DFT results

MACE-MPA-0+D3(BJ) (machine-learned potential) predicts that the (110) surface of NbN (I41md) (6.1 Å film) has a surface energy of 3.36 J/m2.